DFT results

DFT-r2SCAN run on Cl-substituted In2O3 (Ia-3, 4.17% of the O sublattice, dopant concentration 1.9×10²¹ cm⁻³), periodic array of neutral dopants, at the undoped r2SCAN lattice, site symmetry 1 (remark: not checked against measurements) finished: average Cl nearest-neighbor distance = 2.518 angstrom, length of the shortest bond to chlorine = 2.398 angstrom, longest Cl nearest-neighbor bond length = 2.662 angstrom, distance of Cl from the ideal lattice position = 0.30 angstrom, average bond length of the replaced host atom before doping = 2.188 angstrom
DFT-r2SCAN run on SnO2 (P42/mnm) with Cl on 2.08% of the O sites (1.1×10²¹ cm⁻³), periodic array of neutral dopants, at the undoped r2SCAN lattice, site symmetry mm2 (remark: not checked against measurements; another form is close in energy, and other methods may prefer it) finished: average Cl nearest-neighbor distance = 2.378 angstrom, length of the shortest bond to chlorine = 2.338 angstrom, longest Cl nearest-neighbor bond length = 2.398 angstrom, distance of Cl from the ideal lattice position = 0.08 angstrom, average bond length of the replaced host atom before doping = 2.064 angstrom, average relative lattice constant change expected on relaxing the supercell = 0.740 %